DFT results

formula & symmetry & system & functional & remark & result \\
\hline
alpha-Al$_{2}$O$_{3}$ & R$\bar{3}$c, #167 & $\mathrm{V_{Al}}$–$\mathrm{Ga_{Al}}$ complex, charge -3 & r2SCAN meta-GGA & such values missed their lab check, which had only other elements & initial-state shift in Al 2p core-electron binding energy (ΔCEBE) from its perfect-crystal value, for a single atom 0.9 Å from the defect center -1.04 eV; initial-state shift in Al 2p core-electron binding energy (ΔCEBE) from its perfect-crystal value, for a single atom 3.8 Å from the defect center -1.70 eV; initial-state shift in Al 2p core-electron binding energy (ΔCEBE) from its perfect-crystal value, for a single atom 5.0 Å from the defect center -1.62 eV \\
wurtzite AlN & - & $\mathrm{V_{N}}$–$\mathrm{C_{N}}$ complex, charge 0 & r2SCAN meta-GGA & such values missed their lab check, which had only other elements & initial-state shift in Al 2p core-electron binding energy (ΔCEBE) from its perfect-crystal value, for a single atom 1.2 Å from the defect center -0.12 eV; initial-state shift in Al 2p core-electron binding energy (ΔCEBE) from its perfect-crystal value, for a single atom 2.0 Å from the defect center 0.74 eV; Al 2p binding-energy shift from the defect-free crystal in the initial-state approximation (average of 2 atoms 2.5 Å from the defect center) -0.65 eV; Al 2p binding-energy shift from the defect-free crystal in the initial-state approximation (average of 2 atoms 3.0 Å from the defect center) 0.65 eV; initial-state shift in Al 2p core-electron binding energy (ΔCEBE) from its perfect-crystal value, for a single atom 3.3 Å from the defect center -0.42 eV; initial-state shift in Al 2p core-electron binding energy (ΔCEBE) from its perfect-crystal value, for a single atom 4.4 Å from the defect center 0.09 eV \\